Computed values

free-standing (100)-cut membrane of rutile-structured TiO2 (P42/mnm) comprising 6 cationic layers, (2×2) cell, 1 H2O(ads)/54 Å² on each side / r²SCAN+rVV10 (remark: this method missed its lab check) / E_surf (mean of both faces, relative to the crystal and free H2O at 0 K): 0.77 J m-2 / total-energy change on adsorption per H2O added to the pristine slab (negative if stabilizing): -1.317 eV
a free-standing (001) film of 6 cation layers cut from monoclinic (P21/c) Hf0.5Zr0.5O2, Hf and Zr in alternate planes, with 2 × (O replaced by NH) on each face per 27 Å² cell / PBEsol on r²SCAN+rVV10 geometries (remark: not checked against measurements) / E_surf (mean of both faces, relative to the crystal and free NH3 and H2O at 0 K): 2.73 J m-2 / energy measured from bulk monoclinic (P21/c) and reservoirs of free NH3 and H2O at 0 K: 754.4 meV per cation / ΔE_bulk of the parent phase relative to the m-phase (P21/c): 0.1 meV per cation / reaction energy relative to the bare film per O replaced by NH, with NH3 consumed and H2O released (negative if favorable): 0.918 eV
substrate-free ZrO2 film 8 cation layers thick, cut parallel to the (100) plane of the tetragonal P42/nmc crystal, orientation given for a 3.6 × 3.6 × 5.2 Å bulk cell, each surface carrying 2 adsorbed H2O per 37 Å² / PBEsol on r²SCAN+rVV10 geometries (remark: the same calculation in r2SCAN+rVV10 missed its lab check) / E_surf (mean of both faces, relative to the crystal and free H2O at 0 K): 0.12 J m-2
a free-standing (011) film of 8 cation layers cut from monoclinic (P21/c) HfO2, bare / HSE06 on r²SCAN+rVV10 geometries (remark: not checked against measurements) / E_surf (mean of both faces): 1.61 J m-2 / energy difference E − Em (m: bulk monoclinic P21/c phase): 468.1 meV per cation / magnitude of the vacuum-level offset between the two faces: 0.00 eV
free-standing (110) film of 10 cation layers cut from zinc blende (F-43m) AlN, indexing cell: 4.4 × 4.4 × 4.4 Å, adsorbates: none / r²SCAN+rVV10 (remark: not checked against measurements) / E_surf (mean of both faces): 2.75 J m-2 / total energy with respect to the bulk wurtzite structure (space group P63mc): 509.4 meV per cation / energy of the crystal that it was cut from relative to the bulk wurtzite (P63mc) phase: 47.6 meV per cation / magnitude of the vacuum-level offset between the two faces: 0.00 eV
free-standing (001)-cut membrane of rutile-structured SnO2 (P42/mnm) comprising 3 cationic layers, clean surface / r²SCAN on r²SCAN+rVV10 geometries (remark: not checked against measurements) / E_surf (mean of both faces): 2.30 J m-2 / E − E_bulk(rutile, P42/mnm): 2159.2 meV per cation / magnitude of the vacuum-level offset between the two faces: 0.00 eV
ScSi [Cmcm], (111) surface, outer planes as cut: Sc/Si/Si/Sc at depths of 0.0/0.1/1.9/2.0 Å, axes: 4.0 × 9.9 × 3.7 Å / rev-vdW-DF2 (remark: not checked against measurements) / E_surf: 2.04 J m-2
unsupported 3-cation-layer slab model of the (11-20) surface of α-Ga2O3 (corundum, R-3c), indexing cell: 5.0 × 5.0 × 13.4 Å, adsorbates: none / r²SCAN+rVV10 (remark: not checked against measurements; it may have no barrier to the lower form; only metastable) / E_surf (mean of both faces): 1.93 J m-2 / energy relative to the bulk β (C2/m) phase: 776.1 meV per cation / energy relative to the most stable structure found for this film: 77 meV per cation / magnitude of the vacuum-level offset between the two faces: 0.00 eV